DFT results

Crystal  Symmetry  Theory  Remark  Enthalpy of formation [eV/atom]
AgIn₃As₂Se₂  P4̄m2  DFT-LDA  -  -0.3
InB₃As₄  Cm  GGA-PBEsol  -  0.2
Mg2C  Fm-3m  HSE  -  0.2
intermetallic LaNiZn  P4/nmm  HSE  doubtful: it includes the strain energy of another functional's geometry  -0.3
tantalum tungsten silicide Ta₂WSi₆  C222  OFR2  doubtful: it includes the strain energy of another functional's geometry  -0.4
Y₂Zr₂Ir₄AlGa  C222  MACE-MPA-0 (machine-learned potential)  -  -0.8
scandium titanium oxide Sc₄TiO₄  I4/m  MACE-MPA-0 (machine-learned potential)  -  -2.7
Pd₂GeSb  Pmc2₁  vdW-DF-cx  doubtful: it includes the strain energy of another functional's geometry  -0.3